Calculated properties

compound & space group & case & functional & remark & zero-field splitting D (spin-spin part only) [MHz] & size of the zero-field splitting E (spin-spin part only) [MHz] \\
\hline
Si-I & - & Mg_Si, spin-3/2 center with charge +1 and near-T_d symmetry & PBEsol on HSE06 geometries & such values missed their lab check; a mean over unlike nuclei or directions; not corrected for spin contamination; values under 150 MHz may be the supercell's & 0.00 & 0.00 \\
4H-SiC & - & Zn_Si, 4H host, spin-1 center with charge 0 at the hexagonal silicon site, roughly Cs symmetric & r2SCAN on HSE06 geometries & such values missed their lab check; not corrected for spin contamination; values under 150 MHz may be the supercell's & 1824 & 14 \\
diamond (C) & - & Cl_C, charge -1, spin 1, about C2v symmetry & DD-PBE0 on HSE06 geometries & such values missed their lab check; not corrected for spin contamination & 3941 & 649 \\
α-quartz SiO2 & P3221 & C on O's site next to Ge on Si's site, charge 0, spin 1, about C1 symmetry & r2SCAN on HSE06 geometries & such values missed their lab check; not corrected for spin contamination & 25341 & 483 \\